bare W(110), HfCl4 adsorbed on a full inhibitor layer of bis(dimethylamino)dimethylsilane (bound by SiMe2(NMe2)2 → SiC4H12N* + C2H6N*; 1.3 per nm²), less one molecule per cell,, 1.48 nm² cell by r2SCAN+rVV10 → shortest distance from the molecule's Cl to the surface's W 2.53 Å, shortest distance from the molecule's Hf to the surface's W 2.80 Å, height of the precursor's Hf above the undisturbed layer's top heavy atom -1.2 Å, net Bader charge of the adsorbed molecule -0.76 e